DFT results

At the r²SCAN level, an In atom (bonded to 5 O and 1 H; to 6 O without the defect; 2.28 Å from the defect) at an O vacancy holding one H (charge +1; as H on metal; the missing O was bonded to 1 In, 1 Ga and 2 Zn; nearest metals Zn at 1.9 Å, Zn at 1.9 Å, In at 2.3 Å, Ga at 2.9 Å and Ga at 3.6 Å) in amorphous indium gallium zinc oxide with an atomic ratio of In:Ga:Zn = 1:1:2 (remark: such values missed their lab check, which had only other elements; a learned potential made the glass) shows a ¹¹⁵In NQCC (C_Q) of -384 MHz and a quadrupolar asymmetry parameter η_Q of 0.28.